Computed values

Calculations on HfPt2S6 (R-3) with rev-vdW-DF2 yield a calculated minimum direct band gap of 1.348 eV.
Calculations on MnVCaP2 (I-4m2) with MACE-MPA-0 (machine-learned potential) (remark: doubtful: it relaxed to a cell whose proportions differ from the given one's by over 8%) yield a lowest zone-centre optic mode frequency (negative when imaginary) of 130.1 cm-1.